Computed values

* Ca2Pt3Si4Zn [P-4m2], neutral Si vacancy (V(Si)) (site 3 of 3), 40-atom cell, from the pure elements: DFT-PBEsol formation energy E_f 1.81 eV
* CaGa3Ir [I4mm], neutral Ca on the Ga site (Ca(Ga)) (8-fold site), 25-atom cell, from the pure elements: DFT-r2SCAN (remark: doubtful: it includes the strain energy of another functional's geometry) formation energy E_f 0.95 eV
* CaIrSr2 [Pnma], neutral Xe interstitial (Xe(i)), 32-atom cell, from the pure elements: PET-OMat-S (machine-learned potential) formation energy E_f 2.19 eV
* Sr2IrZn [R3m], neutral Sr interstitial, 28-atom cell, from the pure elements: SG4 (remark: doubtful: it includes the strain energy of another functional's geometry) formation energy E_f 1.56 eV
* MnPd6Al [P4/mmm], neutral Pd vacancy (next to 4 Mn and 8 Pd), 32-atom cell, from the pure elements: MACE-MPA-0 (machine-learned potential) formation energy E_f 1.38 eV
* YRh2Sn [P63/mmc], neutral Y vacancy, 32-atom cell, from the pure elements: PET-OMAD-S (machine-learned potential) formation energy E_f 4.62 eV
* Sr2Mg4SnGe3 [P-4m2], neutral Mg vacancy (site 2 of 3), 30-atom cell, from the pure elements: optB86b-vdW (remark: doubtful: it includes the strain energy of another functional's geometry) formation energy E_f 2.06 eV
* Ir3Al4 [R-3m], neutral Al vacancy (11-fold site), 28-atom cell, Al-rich: SG4 (remark: doubtful: it includes the strain energy of another functional's geometry) formation energy E_f 3.99 eV
* Ba2CuGa3Ge4 [P-4m2], neutral Ge on the Ga site (Ge(Ga)) (5-fold site), 30-atom cell, from the pure elements: DFT-HSE06 (remark: doubtful: it includes the strain energy of another functional's geometry) formation energy E_f 0.59 eV
* C3Mo2Ta2 [P-1], neutral Mo vacancy (V(Mo)), 28-atom cell, from the pure elements: DFT-PBEsol formation energy E_f 2.94 eV
* Pb7S2Se2Te3 [C2/m], neutral Pb vacancy (V(Pb)) (site 1 of 4), 42-atom cell, from the pure elements: r²SCAN+SOC (remark: doubtful: it includes the strain energy of another functional's geometry) formation energy E_f 1.97 eV
* HfZnGa6 [P4/mmm], neutral Hf vacancy, 32-atom cell, from the pure elements: DFT-HSE06 (remark: doubtful: it includes the strain energy of another functional's geometry) formation energy E_f 1.82 eV